When Ru growth on Ru(0001) by thermal ALD with an EBBDRu/O3/H2 pulse sequence (doses: 10 Pa for 2 s then 100 Pa for 10 s then 100 Pa for 10 s, with 5 s purges, PhEt: ethylbenzene) is calculated with a mean-field microkinetic model on RPBE//rev-vdW-DF2 (worse than guessing on published processes) (remark: this model missed its lab check; the precursor already loosens a ligand as it lands; the model has no sink for the precursor's carbon, so any that stays limits growth; no growth of Ru, with solid RuO2 favoured; that may be false, as this functional puts deposition too far uphill), the net Ru growth per cycle (100 °C) is 0.00 atoms/nm².